compound	case	method	remark	result
amorphous Ga-Zn-O with Ga:Zn = 1:5	O atom (bonded to 1 Ga and 3 Zn; 3.73 Å from the defect) at interstitial H (charge -1; as a hydroxyl; nearest metals Zn at 2.3 Å, Zn at 2.3 Å, Zn at 2.4 Å, Zn at 2.6 Å and Zn at 2.9 Å)	r²SCAN	such values missed their lab check; a learned potential made the glass; it may ionize in a larger cell; metals trap two of the electrons, and in HSE06 such forms are almost never as stable as charge +1; includes a lasting rearrangement of the glass	C_Q (e²qQ/h) of ¹⁷O 3.02 MHz; quadrupolar asymmetry parameter η_Q 0.83
a-In–Ga–Zn–O with cation ratio In:Ga:Zn = 1:1:2	O atom (bonded to 2 In and 1 Zn; 2.79 Å from the defect) at an O vacancy (charge +2; the missing O was bonded to 1 In and 2 Ga; nearest metals Ga at 1.8 Å, In at 2.4 Å, Ga at 2.7 Å, Ga at 3.2 Å and In at 3.6 Å)	HSE06 on r2SCAN geometries	such values missed their lab check; a learned potential made the glass	C_Q (e²qQ/h) of ¹⁷O 4.73 MHz